OH-terminated α-cristobalite SiO2(101), 4.9 single SiOH/nm², reaction O-GaMe2* + H2O → O-GaMe(OH)* + CH4 (co-reactant's ligand exchange; following O-H* + GaMe3 → O-GaMe2* + CH4; the grafted Ga is bonded to one O and one OH of the surface), surface supercell of 1.63 nm²
functional: transition-state theory on ωB97M-V//r2SCAN+rVV10
remark: r2SCAN+rVV10 missed its lab check on barriers
log10 k (s⁻¹) for barrier crossing from the adsorbed state, 300 °C: 0.1
log10 k (s⁻¹) for barrier crossing from the adsorbed state, 400 °C: 1.8